compound & symmetry & case & theory & remark & result \\
\hline
InGa$_{5}$As$_{3}$Sb$_{3}$ & Pmm2, no. 25 & neutral vacancy on the Sb sublattice (site 3 of 3), supercell size: 24 atoms & HSE & - & calculated HOMO-LUMO gap 0.000 eV \\
intermetallic YRh$_{2}$PdGa$_{4}$ & R$\bar{3}$m, no. 166 & neutral vacancy on the Pd sublattice, supercell size: 32 atoms & GGA-PBEsol & - & DOS within ~0.4 eV of E$_{F}$ 0.466 states/eV per atom \\
Ca2AuCu3Ge4 & P-4m2 & neutral Cu-on-Ge antisite (site 3 of 3), 30-atom cell, from the pure elements & r²SCAN & - & energy of formation 1.21 eV \\
intermetallic Mo$_{2}$CrMn$_{3}$ & R$\bar{3}$m, no. 166 & substitutional W impurity at the Mo site, sublattice concentration 1/8 & mBEEF & doubtful: it includes the strain energy of another functional's geometry & substitution energy -1.64 eV \\
LaCu$_{2}$GaGe (lanthanum copper gallium germanide) & I4mm, no. 107 & substitutional Sn impurity at the Ga site, sublattice concentration 1/5 & GGA-PBEsol & - & DOS within ~0.4 eV of E$_{F}$ 0.372 states/eV per atom \\
AgInSe$_{2}$O$_{8}$ & C2/m, no. 12 & substitutional S impurity at the O site (site 2 of 3), sublattice concentration 1/32 & SevenNet-0 (machine-learned potential) & - & substitution energy 1.31 eV \\
intermetallic Ni$_{3}$Cu$_{3}$Al$_{2}$ & R3m, no. 160 & substitutional Pt impurity at the Cu site (next to 4 Al, 1 Cu and 3 Ni), sublattice concentration 1/12 & HSE & doubtful: it includes the strain energy of another functional's geometry & substitution energy -1.19 eV \\
scheelite-type caesium pertechnetate & - & - & AM05 & doubtful: it includes the strain energy of another functional's geometry & enthalpy of formation -1.82 eV atom⁻¹ \\
TlBr (thallous bromide) & P6$_{3}$/mmc, no. 194 & (11$\bar{2}$0) surface plane, slab thickness = 11.2 Å & WC & doubtful: it includes the strain energy of another functional's geometry & surface energy γ 0.12 J/m2 \\
CaGe$_{2}$ (calcium digermanide) & - & (11$\bar{2}$0) surface slab, thickness t ≈ 10 Å & GGA-PBEsol & - & work function Φ 3.69 eV \\
intermetallic CaLa$_{2}$Zn & P4/mmm, no. 123 & neutral vacancy on the La sublattice, 32-atom supercell, elemental reference states & r2SCAN+SOC & - & energy of formation 1.45 eV \\
HfZrSn$_{2}$Se$_{8}$ (hafnium zirconium tin selenide) & - & free-standing 2D crystal & DFT-LDA & - & calculated VBM–CBM gap 0.00 eV \\